Simulation summary

PBEsol run on TiLaKO4(100) slab (P4/nmm), thickness t = 7.6 Å finished: conduction band minimum below the vacuum level = 1.7 eV
SCAN run on B1 TiC, tungsten incorporated on the titanium sublattice, sublattice concentration 1/16 finished: density of states within about 0.4 eV of the Fermi energy = 0.189 states/eV per atom
GLLB-SC run on PtHfS2Se2 (Pm), free-standing 2D crystal, 2L finished: hole effective mass (harmonic mean over directions) = 0.377 mₑ
PBE run on BiLa4Sb3 (Pm-3m) finished: a-axis length = 6.572 Å
GLLB-SC run on ordered Sn0.25Si0.25Ge0.5 (I-42d) finished: computed bandgap energy = 0.7 eV
PBE run on Zn6S5Se (P3m1), arsenic incorporated on the sulfur sublattice (site 3 of 5), sublattice concentration 1/20 (remark: doubtful: the moment doesn't fit the electron count, so bands are partly filled on this k-mesh) finished: net spin magnetization integrated over the cell = 0.529 μB, maximum site-projected spin moment = 0.133 μB
PBEsol run on Mo6AlPt (Pm-3) finished: density of states within about 0.4 eV of the Fermi energy = 0.648 states/eV per atom, arithmetic mean of the Voigt and Reuss shear moduli = 129.0 GPa, Hill-averaged Young's modulus = 333.4 GPa, Γ-point frequency of the computational cell's topmost phonon branch = 336.5 cm-1, E_mix (ref. Mo3Al and Mo3Pt, both Pm-3n) = -7.680 meV/atom, νH = 0.292
LDA run on GaAl2PAs2 (P3m1), (11-20) surface, 5.9 Å film finished: IP = 5.5 eV
PW91 run on ZnSiN2(11-20) slab (P3m1), thickness t = 9.1 Å finished: IP = 5.1 eV
HSE06@PBE run on CsI(001) slab (Fm-3m), thickness t = 7.6 Å finished: IP = 6.1 eV [experiment: CsI (Pm-3m): ionisation energy = 6.4 eV (photoemission threshold)]
HSE06@PBE run on Cs3TeF (Pm-3m), As substituting for Te, 1 in 7 (remark: doubtful: the run may have ended in a false, metastable or unconverged electronic or spin state) finished: computed widest band gap in the vicinity of the Fermi level = 1.668 eV, computed HOMO-LUMO energy gap ΔEHL = 0.000 eV
PBE run on Al6WTi (C2/m) finished: shortest interatomic distance = 2.695 Å
PBE run on double perovskite MoNiBa2O6 (remark: doubtful) finished: computed widest band gap in the vicinity of the Fermi level = 0.926 eV, computed HOMO-LUMO energy gap ΔEHL = 0.926 eV
rSCAN run on ordered Cs0.75K0.25Cl (Pm-3m) finished: computed bandgap energy = 5.2 eV
PBE run on Re2N(10-10) slab (P6_3/mmc), thickness t = 7.4 Å finished: vacuum work function = 5.2 eV
rev-vdW-DF2 run on AgNO2 (Imm2), free-standing 2D crystal, 3L finished: computed smallest direct gap = 1.161 eV
r²SCAN+rVV10 run on L12 AuAg3 (Pm-3m) finished: volume = 17 A^3/atom
r2SCAN run on PbSn4Se5 (I4/mmm), (110) surface, 9.0 Å film finished: surface energy σ = 0.2 J m-2
PET-OMat-S (machine-learned potential) run on RuCo4 (C2/m), (001) surface, 5.3 Å film finished: surface energy σ = 2.7 J m-2
PBEsol run on AlScYN3(11-20) slab (P3m1), thickness t = 6.4 Å finished: surface energy σ = 2.1 J m-2
rVV10 run on GeBi2Te4 (R-3m), sheet, 1 layer finished: conduction band minimum below the vacuum level = 4.3 eV
PBEsol run on Ba2Ag2CS (P-6m2), (11-20) surface, 6.4 Å film finished: average distance from each atom to its closest neighbor = 2.557 Å, film thickness t from the outermost nuclear positions = 5.805 Å, shortest interatomic distance = 2.079 Å
PBE+D3(BJ) run on ordered SnS1.5Te0.5 (P3m1), neutral tin-on-sulfur antisite (site 2 of 3), 24-atom supercell, referenced to the pure elements finished: ΔEf = 1.0 eV
MACE-MPA-0 (machine-learned potential) run on ordered Ta0.25Nb0.75N (P-6m2) finished: elastic modulus C44 = 169.7 GPa